Simulation summary

| Crystal | Space group | Case | Theory | Remark | Result |
|---|---|---|---|---|---|
| TaC | Fm-3m | dissolved Cd, rich limits set by the pure elements or spontaneous vacancies, ignoring other compounds | PBEsol on r2SCAN geometries | not checked against measurements | Q_int (equilibrium, Ta-rich, from the most stable site) 10.58 eV; Q_int (equilibrium, C-rich, from the most stable site) 11.01 eV |
| interstitial oxygen impurity just beneath the (100) face of rhodium | - | O: 1.7 at./nm², strongest-binding site ≤ 2.15 Å deep | rev-vdW-DF2 | - | maximum atomic displacement d_max in the host 0.61 angstrom; E_strain(host) 1.68 eV |
| perovskite-phase BaZrO3 with Hf occupying 6 of the Zr sites in 8 formula units | - | one quasi-random cell, stress-free, space group Pmma, pseudocubic axes a ≤ b ≤ c | DFT (LDA) | the same calculation in r2SCAN+rVV10 missed its lab check; its symmetry isn't settled | ω_soft (E ∥ a) 108 cm^-1; soft TO mode frequency for E ∥ b 110 cm^-1; frequency of the soft mode polarized along c 116 cm^-1; relative weight of the soft mode in the phonon part of the permittivity (E ∥ a) 0.33; soft-mode fraction of the ionic dielectric constant along b 0.37; relative contribution of the soft mode to the lattice dielectric constant along c 0.35 |
| reaction of Co(tmeda)Cl2 with O in the gas phase to form Co(CH3N(CH2)CH2CH2N(CH3)CH3)Cl2 + OH | - | tmeda: tetramethylethylenediamine | ωB97M-V//ωB97X-D3(BJ) | - | κ_Eckart at the highest TS (100 °C, quartet path) 1; κ_Eckart at the highest TS (200 °C, quartet path) 1; κ_Eckart at the highest TS (300 °C, quartet path) 1; κ_Eckart at the highest TS (400 °C, quartet path) 1 |
| vitreous LaAlO3 | - | reaction La-O + HCl → La-Cl + H-O of one molecule with one La-O bond, representative site with a 2.67 Å La–O bond, target La bound to 7 O, leaving O bound to 1 Al and 3 La inclined at 100°, 102° and 103° to the bond, post-reaction | r2SCAN+rVV10 | a learned potential made the glass; other bonds change too; the molecule falls apart with no barrier | Bader charge on La at the site of attack 2.12 e; leaving O Bader charge -1.46 e; Bader charge on the Cl atom of the molecule -0.76 e; Bader charge of the transferred hydrogen 0.61 e |
| F-adsorbed Au(111) (θ = 10.3 F/nm², initially adsorbate-free surface) | - | reaction F(g) → F(surface), 0.87 nm² supercell | rev-vdW-DF2//r2SCAN+rVV10 | r2SCAN+rVV10 missed its lab check; a rebuilt layer, which a real surface needn't reach | integral reaction energy at this coverage, averaged from zero coverage -2.78 eV |
| Si4O5N2/Si(001) interface | - | Si atom (bonded to 2 O at 1.63 Å, 1 N at 1.71 Å and 1 S at 2.10 Å; bonded to the added S; 2.7 Å into the amorphous Si4O5N2 from the interface) at an N dangling bond (backed by two Si) with S in place of the N (charge 0; 4.0 Å into the amorphous Si4O5N2 from the interface) in a stack | DFT-HSE06 | one small model of the interface | q_IAO(Si) in the ground state 1.49 e |
| lone Mn adatom at a square-microfaceted A step on Os(0001) | - | - | RPBE | the same calculation in r2SCAN+rVV10 missed its lab check on metal adatoms | E_ads at the step foot (vs. free atom, negative = bound) -4.102 eV |
| titanium in place of an zirconium atom in amorphous Ru50Zr50 | - | arithmetic mean over sites | RPBE on r2SCAN geometries | the same calculation in r2SCAN missed its lab check; a learned potential made the glass; only 1 site gave a value; sites were chosen for an easy hop of the host's atom | difference in vacancy-mediated diffusion activation energy from Zr self-diffusion, taken as barrier difference less vacancy binding energy 0.17 eV |
| Ru | P63/mmc | Mn-H pair (Mn on Ru's site and interstitial H), 96-site supercell, 4.48 Å apart, sharing 1 host neighbour, H beside 6 Ru | RPBE on rescaled r2SCAN geometries | not checked against measurements; the functionals find different magnetic states | binding energy (positive for attraction) 0.008 eV |
| amorphous indium gallium oxide with an atomic In:Ga ratio of 1:1 | - | metal with a share of the trapped electrons at interstitial H (charge -1; with two electrons trapped on metals) | DFT-r2SCAN | such values missed their lab check, which had only other elements; a learned potential made the glass; some sites may ionize in a larger cell; some sites aren't minima in HSE06; most sites include a lasting rearrangement of the glass; most sites are probably less stable than at charge +1 | ¹¹⁵In NMR quadrupolar coupling magnitude abs(C_Q), averaged over the 11 sites with 5 In–O bonds each 267 MHz |
| reaction Ta((CH3)3CN)(N(CH3)2)3(NH)* → Ta((CH3)3CN)(N(CH3)2)2(NH)* + N(CH3)2* on N-terminated ε-TaN(10-11) | - | - | rev-vdW-DF2 | - | d_TS(Ta-N), breaking bond 2.81 angstrom; modulus of the imaginary harmonic frequency of the transition structure on a rigid slab 139 cm^-1; Q_ads^TS (Bader, net) -1.12 e; zero-point vibrational energy correction to the forward reaction barrier 0.00 eV |
| amorphous Al2O3 on amorphous InGa3Zn2O8 | - | O atom (bonded to 1 H at 0.97 Å, 1 Ga at 1.95 Å and 2 Zn at 2.02 to 2.10 Å; bonded to the added H; 2.4 Å into the amorphous InGa3Zn2O8 from the interface) at W on Ga's site with added H (charge +4; 2.5 Å into the amorphous InGa3Zn2O8 from the interface) in a stack | HSE06 ΔSCF | atoms' shifts narrowly missed their lab check; one small model of the interface; includes a wider rearrangement of the stack; an unsure alignment; a lower structure may be missing | ΔE_B(O 1s) relative to the same atom in the defect-free system 3.25 eV |
| [In(C2HO4)(H2O)5]²⁺(aq) | - | octahedral, singlet, ligand bound by 1 carboxyl O, protonated at carboxyl O; ligand, in any protonation state: oxalate | ωB97M-V/SMD//B3LYP-D4 with no outer waters | - | Wiberg bond order between indium and the coordinated carboxyl oxygen 0.39; minimum In–water Wiberg bond order 0.31; maximum indium–water bond order (Wiberg) 0.33 |
| Co(EtCp)2 adsorbed on Si-terminated CoSi2(111) precovered with 2.7 N(CH3)2 per nm² | - | 1.49 nm² cell | RPBE//rev-vdW-DF2 | the same calculation in rev-vdW-DF2 missed its lab check on clean surfaces | adsorption energy (negative values indicate binding) 0.59 eV |
| bare AlN(10-10) | - | Cl atom (in Cl4Si2; bonded to Si; one of 2 alike) of reacted Si2Cl6 (split into Cl4Si2 (on Al and N) and 2 × Cl (on Al)), coverage 1.08 per nm² | r2SCAN on r2SCAN+rVV10 geometries | other products may be lower | initial-state Bader charge of Cl (no core hole) -0.72 e; Bader charge of Cl with the core hole (hole charge included) 0.02 e; Bader electrons gained by the adsorbate upon core-hole creation (overestimates the charge transfer) 0.23; initial-state Cl 2p3/2 CLS range over like atoms (max − min) 0.17 eV |
| β-Ga2O3 (C2/m) with Mn on 4.17% of the Ga sites (1.6×10²¹ cm⁻³) | - | periodic array of neutral dopants, site beside 6 O, at the undoped r2SCAN lattice, site symmetry m, no spin-orbit coupling | LAK on r2SCAN geometries | not checked against measurements; another form is close in energy, and other methods may prefer it; one dopant per cell can't show mixed charge states | no. of free carriers per dopant (host conduction or valence band) 0.00 |
| BN | - | recoiling N atom, hexagonal BN structure, bonded to 3 B, 192-atom cell at 0 K, at r2SCAN+rVV10's lattice, kicked about 3° off [10-10], 57° from pointing at a bonded neighbour, on a line that passes 0.1 Å from the B atom 2.9 Å ahead, one trajectory after a recoil of 32.6 eV | DFT-r2SCAN | not checked against measurements | excess energy of the relaxed damaged cell over the undamaged cell 10.12 eV |
| a 3-atom Bi cluster on monolayer 1T-SnS2 | - | lowest form found, unreacted with the surface | rev-vdW-DF2 | the same calculation in r2SCAN+rVV10 missed its lab check | mean adsorption energy per atom relative to free atoms (positive = exothermic) 2.26 eV |
| trigonal Pd2Al3 | No. 164 | free-standing 0.84 nm thick (11-20) film, conduction along [0001] at 300 K, 4 atomic planes thick | PBEsol + non-self-consistent spin-orbit coupling on rescaled r2SCAN geometries | not checked against measurements | conductance per unit width in the ballistic limit 6.25 G₀/nm; ballistic conductance per unit area 0.575 ×10¹⁵ S/m²; Sharvin conductance per unit area relative to the bulk value 1.28; ratio of electrical conductivity to that of the bulk for a common constant relaxation time 1.00 |
| Ti54W36N10 in amorphous form | - | prepared by melt quenching, static atoms | LDA + Kubo-Greenwood on PBEsol geometries | the same calculation in r2SCAN missed its lab check on glasses; a learned potential made the glass | residual electrical resistivity ρ_res 140 μΩ·cm |
| a-InGaZnO (In:Ga:Zn = 1:1:4) | - | O atom (neighbours Zn at 1.88 Å (which has 4 O), Zn at 2.01 Å (4 O), In at 2.17 Å (4 O), In at 2.38 Å (4 O); 2.62 Å from the defect) at an O vacancy holding one H (charge -1; as H on metal; the missing O was bonded to 1 In, 1 Ga and 2 Zn; nearest metals Ga at 1.9 Å, Zn at 2.1 Å, In at 2.4 Å, Zn at 2.6 Å and In at 3.3 Å) | HSE06 on r2SCAN geometries | such values missed their lab check; a learned potential made the glass; it may ionize in a larger cell; metals trap two of the electrons, and in HSE06 such forms are almost never as stable as charge +1 | C_Q(¹⁷O) -1.96 MHz; quadrupolar asymmetry 0.74 |
| α-Al2O3(0001) hydroxylated to 15.3 bridging OH/nm² | - | reaction O-SiH3* + H2O → O-SiH2(OH)* + H2 (co-reactant's ligand exchange; following O-H* + SiH3(NiPr2) → O-SiH3* + HNiPr2; the grafted Si is bonded to one O of the surface), cell area 1.37 nm² | r2SCAN+rVV10 | not checked against measurements | ΔE_ads of the pre-reaction complex (negative when bound) -0.68 eV; reaction energy from separated reactants to separated products -1.22 eV; ΔE (separated reactants → adsorbed products, before desorption) -1.30 eV; volatile by-product desorption energy 0.08 eV |
| Ge(111), with one H on each top Ge atom | - | etch step I2(g) → I (on its neighbour I) + I (on the site's own Ge), with the surface's Ge-I parted (the first reaction of I2 near the Ge-Ge back bond of (*Ge)GeI3; once the site has reacted with 2 HI), 1.25 nm² cell | HSE06-D3(BJ)//r2SCAN+rVV10 with a ωB97M-V cluster correction | not checked against measurements | ΔE_ads before reaction (negative if bound) -0.62 eV |